PBE gives tetragonal Ga4NP3 (space group P-4m2) a wavenumber of the lowest-lying optical phonon at the Brillouin zone centre (negative if imaginary) of 83.72 cm⁻¹.